Simulation summary

Formula, Space group, Functional, Remark, W3Mo3Pt2–W3Nb3Pt2 mixing energy (P-4m2 endmembers as reference) [meV per atom]
W6Nb3Mo3Pt4, No. 42, r2SCAN, doubtful: it includes the strain energy of another functional's geometry, -1.334